compound; system; functional; remark; result
a free-standing (100) film of 6 cation layers cut from antipolar orthorhombic (Pbca) ZrO2; indexed on a 10.1 × 5.3 × 5.1 Å cell, with 3 H2O taken up on each face per 27 Å² cell; one-shot HSE06 on r2SCAN+rVV10 orbitals and geometries; "this method missed its lab check; some molecules are loosely bound and turn easily; sensitive to the arrangement of H; the k-mesh can miss a band edge"; ionization energy (IE) from the bulk VBM to the mean vacuum level of the two faces 7.25 eV
unsupported (011) nanosheet comprising 6 cationic layers of orthorhombic Pca21-HfO2; P along c, adsorption of 1 OH⁻ on the P+ surface and 1 H⁺ on the P− surface per 37 Å²; r2SCAN+rVV10; "not checked against measurements; sensitive to the arrangement of H; the k-mesh can miss a band edge"; "ionisation energy of the positively polarised face 6.95 eV; IP (P⁻ surface) 5.77 eV; EA (positive polar face) 2.76 eV; E_vac − E_CBM at the negative polar face 1.58 eV; computed band-gap energy (counting any surface states) 4.19 eV"